Relaxed structures from a DFT study of atomic Ni adsorbed on Si-terminated NiSi2(111) precovered with 15.6 Ni per nm²

They can include metastable forms and reference structures, such as a clean host or a free molecule. Learned potentials proposed many of the starting structures, and made any amorphous part.

A slab (Ni55Si72), relaxed in rev-vdW-DF2 with the first 54 atoms held:
127
Lattice="11.5344 0 0 -5.7672 9.9891 0 0 0 27.5" pbc="T T F"
Si 0 2.22 6
Si 3.845 2.22 6
Si 7.69 2.22 6
Si -1.922 5.55 6
Si 1.922 5.55 6
Si 5.767 5.55 6
Si -3.845 8.879 6
Si 0 8.879 6
Si 3.845 8.879 6
Ni 1.922 1.11 6.785
Ni 5.767 1.11 6.785
Ni 9.612 1.11 6.785
Ni 0 4.44 6.785
Ni 3.845 4.44 6.785
Ni 7.69 4.44 6.785
Ni -1.922 7.769 6.785
Ni 1.922 7.769 6.785
Ni 5.767 7.769 6.785
Si 0 0 7.57
Si 3.845 0 7.57
Si 7.69 0 7.57
Si -1.922 3.33 7.57
Si 1.922 3.33 7.57
Si 5.767 3.33 7.57
Si -3.845 6.659 7.57
Si 0 6.659 7.57
Si 3.845 6.659 7.57
Si 1.922 1.11 9.139
Si 5.767 1.11 9.139
Si 9.612 1.11 9.139
Si 0 4.44 9.139
Si 3.845 4.44 9.139
Si 7.69 4.44 9.139
Si -1.922 7.769 9.139
Si 1.922 7.769 9.139
Si 5.767 7.769 9.139
Ni 0 0 9.924
Ni 3.845 0 9.924
Ni 7.69 0 9.924
Ni -1.922 3.33 9.924
Ni 1.922 3.33 9.924
Ni 5.767 3.33 9.924
Ni -3.845 6.659 9.924
Ni 0 6.659 9.924
Ni 3.845 6.659 9.924
Si 0 2.22 10.709
Si 3.845 2.22 10.709
Si 7.69 2.22 10.709
Si -1.922 5.55 10.709
Si 1.922 5.55 10.709
Si 5.767 5.55 10.709
Si -3.845 8.879 10.709
Si 0 8.879 10.709
Si 3.845 8.879 10.709
Si -1.911 3.319 12.285
Si 1.935 3.322 12.29
Si 5.777 3.322 12.289
Si -3.837 6.655 12.286
Si 0.015 6.655 12.285
Si 3.856 6.652 12.288
Si -5.756 9.983 12.288
Si -1.911 9.984 12.289
Si 1.933 9.983 12.289
Ni 0.01 2.212 13.041
Ni 3.857 2.213 13.044
Ni 7.701 2.213 13.041
Ni -1.91 5.543 13.023
Ni 1.934 5.545 13.041
Ni 5.777 5.543 13.041
Ni -3.834 8.874 13.041
Ni 0.012 8.873 13.041
Ni 3.856 8.873 13.039
Si 1.93 1.104 13.933
Si 5.781 1.102 13.935
Si 9.621 1.103 13.931
Si 0.017 4.43 13.923
Si 3.854 4.436 13.933
Si 7.695 4.431 13.923
Si -1.912 7.768 13.923
Si 1.933 7.765 13.931
Si 5.777 7.763 13.93
Si -1.906 5.54 15.329
Si 0.003 2.211 15.401
Si 3.86 2.211 15.396
Si 7.707 2.216 15.402
Si 5.775 5.545 15.399
Si 1.932 5.552 15.401
Si -3.837 8.874 15.399
Si 0.012 8.866 15.402
Si 3.86 8.87 15.39
Ni 1.934 1.105 16.175
Ni 5.791 1.096 16.176
Ni 9.623 1.089 16.174
Ni 0.029 4.423 16.168
Ni 3.855 4.432 16.175
Ni 7.695 4.433 16.166
Ni -1.914 7.768 16.166
Ni 1.946 7.77 16.174
Ni 5.781 7.761 16.172
Ni -1.905 5.54 17.501
Ni -0.005 2.223 17.629
Ni 3.86 2.211 17.613
Ni 7.713 2.229 17.63
Ni 5.787 5.545 17.627
Ni 1.917 5.552 17.629
Ni -3.831 8.864 17.627
Ni 0.004 8.855 17.63
Ni 3.859 8.871 17.613
Si 1.929 3.326 18.154
Si 5.784 3.327 18.175
Si 3.855 6.647 18.169
Si -3.834 6.653 18.218
Si -5.751 9.987 18.169
Si -1.912 9.976 18.175
Si 1.929 9.985 18.151
Si -1.911 3.323 18.271
Si 0.011 6.653 18.271
Ni 1.934 1.108 18.733
Ni 5.78 1.103 18.732
Ni 9.62 1.089 18.748
Ni 3.852 4.431 18.733
Ni 1.944 7.773 18.748
Ni 5.77 7.768 18.746
Ni -0.006 4.443 18.764
Ni 7.721 4.452 18.762
Ni -1.918 7.736 18.762
Ni -1.907 5.54 19.799

A slab (Ni55Si72), relaxed in rev-vdW-DF2 with the first 54 atoms held:
127
Lattice="11.5344 0 0 -5.7672 9.9891 0 0 0 27.5" pbc="T T F"
Si 0 2.22 6
Si 3.845 2.22 6
Si 7.69 2.22 6
Si -1.922 5.55 6
Si 1.922 5.55 6
Si 5.767 5.55 6
Si -3.845 8.879 6
Si 0 8.879 6
Si 3.845 8.879 6
Ni 1.922 1.11 6.785
Ni 5.767 1.11 6.785
Ni 9.612 1.11 6.785
Ni 0 4.44 6.785
Ni 3.845 4.44 6.785
Ni 7.69 4.44 6.785
Ni -1.922 7.769 6.785
Ni 1.922 7.769 6.785
Ni 5.767 7.769 6.785
Si 0 0 7.57
Si 3.845 0 7.57
Si 7.69 0 7.57
Si -1.922 3.33 7.57
Si 1.922 3.33 7.57
Si 5.767 3.33 7.57
Si -3.845 6.659 7.57
Si 0 6.659 7.57
Si 3.845 6.659 7.57
Si 1.922 1.11 9.139
Si 5.767 1.11 9.139
Si 9.612 1.11 9.139
Si 0 4.44 9.139
Si 3.845 4.44 9.139
Si 7.69 4.44 9.139
Si -1.922 7.769 9.139
Si 1.922 7.769 9.139
Si 5.767 7.769 9.139
Ni 0 0 9.924
Ni 3.845 0 9.924
Ni 7.69 0 9.924
Ni -1.922 3.33 9.924
Ni 1.922 3.33 9.924
Ni 5.767 3.33 9.924
Ni -3.845 6.659 9.924
Ni 0 6.659 9.924
Ni 3.845 6.659 9.924
Si 0 2.22 10.709
Si 3.845 2.22 10.709
Si 7.69 2.22 10.709
Si -1.922 5.55 10.709
Si 1.922 5.55 10.709
Si 5.767 5.55 10.709
Si -3.845 8.879 10.709
Si 0 8.879 10.709
Si 3.845 8.879 10.709
Si -1.911 3.322 12.286
Si 1.933 3.321 12.286
Si 5.779 3.323 12.29
Si -3.836 6.654 12.287
Si 0.011 6.653 12.291
Si 3.857 6.654 12.286
Si -5.757 9.983 12.296
Si -1.914 9.984 12.286
Si 1.935 9.982 12.286
Ni 0.01 2.219 13.045
Ni 3.85 2.21 13.04
Ni 7.706 2.209 13.04
Ni -1.918 5.54 13.034
Ni 1.937 5.539 13.034
Ni 5.777 5.548 13.04
Ni -3.831 8.87 13.044
Ni 0.009 8.879 13.034
Ni 3.85 8.868 13.045
Si 1.926 1.1 13.935
Si 5.777 1.118 13.923
Si 9.629 1.099 13.935
Si 0.009 4.441 13.926
Si 3.866 4.427 13.923
Si 7.688 4.426 13.922
Si -1.907 7.76 13.925
Si 1.925 7.759 13.926
Si 5.777 7.771 13.935
Si 0.011 2.228 15.405
Si 3.836 2.202 15.397
Si 7.722 2.201 15.397
Si -1.948 5.522 15.377
Si 1.97 5.522 15.377
Si 5.777 5.566 15.397
Si -3.822 8.865 15.404
Si 0.01 8.914 15.377
Si 3.843 8.864 15.406
Ni 1.92 1.092 16.179
Ni 5.782 1.144 16.165
Ni 9.647 1.09 16.179
Ni 3.896 4.411 16.166
Ni 7.669 4.411 16.165
Ni 0.015 4.47 16.168
Ni -1.875 7.743 16.166
Ni 1.904 7.743 16.167
Ni 5.782 7.783 16.18
Ni 0.012 2.246 17.628
Ni 3.84 2.203 17.624
Ni 7.716 2.205 17.625
Ni -1.96 5.514 17.596
Ni 1.982 5.517 17.597
Ni 5.779 5.563 17.624
Si 0.01 6.655 17.582
Ni -3.809 8.859 17.628
Ni 0.013 8.931 17.596
Ni 3.828 8.856 17.63
Si 5.778 3.324 18.113
Si -5.757 9.984 18.118
Si -1.898 3.322 18.232
Si 1.923 3.321 18.23
Si -3.829 6.666 18.228
Si 3.853 6.664 18.234
Si -1.919 9.973 18.23
Si 1.942 9.974 18.233
Ni 1.919 1.096 18.742
Ni 5.777 1.113 18.742
Ni 9.634 1.097 18.739
Ni 3.863 4.429 18.742
Ni 7.692 4.43 18.741
Ni 0.012 4.512 18.736
Ni -1.846 7.725 18.73
Ni 1.865 7.724 18.736
Ni 5.778 7.779 18.742
Ni 0.008 6.654 19.756
